Computed values

formula & space group & method & bulk elastic modulus [GPa] \\
\hline
LiBaP & P6$_3$/mmc & r²SCAN+rVV10 & 43 \\